DFT results

SrCaPtAs (space group P4/nmm) by GGA-PBE → mass density 6.77 g cm⁻³, energy relative to competing phases 215 meV atom⁻¹, cohesive energy (E_coh) 3.86 eV/atom, density of states at the Fermi energy 0.27 per eV per atom
AgUF6 (space group P42/m) by GGA-PBEsol → mass density 6.45 g cm⁻³